Computed values

interstitially incorporated Sb in amorphous W64B20N16, relaxed from the largest voids, mean over sites
functional: DFT-r2SCAN
remark: not checked against measurements; a learned potential made the glass; the glass settled further at some sites
formation energy in the Sb-rich limit (bulk Sb reference): 2.43 eV

gas-phase reaction Si(CH3)4 + CH3OH → Si(CH3)3(OCH3) + CH4
functional: transition-state theory with Eckart tunneling on CCSD(T)//ωB97X-D3(BJ)
remark: the same calculation in ωB97M-V missed its lab check on rates
log10(k_∞/cm³ molecule⁻¹ s⁻¹) at 100 °C: -40.4
log10(k_∞/cm³ molecule⁻¹ s⁻¹) at 200 °C: -34.8
log10(k_∞/cm³ molecule⁻¹ s⁻¹) at 300 °C: -31.1
log10(k_∞/cm³ molecule⁻¹ s⁻¹) at 400 °C: -28.5

O vacancy near the interface of orthorhombic HfO2(100) on amorphous Al2O3, 0.1 Å into the orthorhombic HfO2 from interface 2, at a site bonded to 1 Al + 2 Hf, Fermi level at the VBM of orthorhombic HfO2, against O2 molecules
functional: DFT-HSE06
remark: one site in one model; not checked against measurements
ΔH_f (q = +2): -2.16 eV
ΔH_f (q = +1): 2.47 eV
ΔH_f (q = 0): 6.36 eV
ΔH_f (q = -1): 11.90 eV

beta-gallium(III) oxide (No. 12), defect pair of a Be-for-Ga substitution and a Fe-for-Ga substitution, charge 0, at a 6-fold site of Ga and a 4-fold site of Ga, C1 symmetry, local vibrational mode: the 2nd highest of 2
functional: RPBE at r²SCAN's lattice
remark: its lab check passed, but had no case like this; may lie within the host's longitudinal optical band
mode frequency (harmonic): 791 cm⁻¹

anatase-phase TiO2 in which 3 Sb and 1 Li replace Ti atoms in a cell of 16 formula units, lowest arrangement found, stress-free
functional: DFT-PBEsol
remark: the same calculation in r2SCAN+rVV10 missed its lab check; the rutile cell can't hold a distortion that may lower it; these methods wrongly put other TiO2 phases below rutile
total energy with respect to the rutile phase: 16.1 meV per formula unit

reaction of RhCl3 with SiHCl3 to form Rh(SiCl3)Cl2 and HCl in the gas phase
functional: ωB97M-V//ωB97X-D3(BJ)
remark: not checked against measurements; a ground state's spin is unsure
enthalpy of the singlet transition state relative to the separated reactants at 298 K: -57.2 kJ mol⁻¹

clean rutile TiO2(110), ordered monolayer of the amine C12H27N (R-NH2 → RNH2*, R = dodecyl), 2.61 molecules per nm², 1 per cell
functional: rev-vdW-DF2
remark: sensitive to the slab's thickness
n(gauche) for the tail bonds: 0 per cell
average number of bonds anchoring the adsorbate to the surface: 1 per molecule
N(molecule)–Ti(surface) bond length: 2.29 Å

hydroxylated hexagonal La2O3(0001), with 10.0 OH per nm², O atom (in C4H13HfN2O; bonded to H and Hf; accepting an H bond from O) of the adsorbed product of the step O-Hf(NMe2)3* + H2O → O-Hf(NMe2)2(OH)* + HNMe2 (earlier: Hf(NMe2)4 binds at O-H and loses NMe2 as HNMe2), coverage 0.83 per nm²
functional: r²SCAN ΔSCF on r²SCAN+rVV10 geometries
remark: not checked against measurements; one of several forms of this termination; the surface is metastable, as it has a lower form; the product may have lower forms; a little less sure, as it converged slowly
ΔBE(O 1s) vs. gas-phase H2O (reference O bonded to 2 H): -5.52 eV
final-state contribution to the O 1s core-level shift relative to O bonded to 2 H in gas-phase H2O: -2.94 eV